Calculated properties

Task: estimate the r²SCAN on HSE06 geometries result for interstitial N in monoclinic ZrO2 (P21/c) (charge +2, spin 1/2, about C1 symmetry, nucleus: Zr with 7 O at 2.02 to 2.26 Å and 1 N at 2.61 Å, 2.61 Å from the atom with the most spin).
Answer: quadrupole coupling eQVzz/h of ⁹¹Zr 39.1 MHz and net spin on the atom (in its Voronoi cell) 0.002 electrons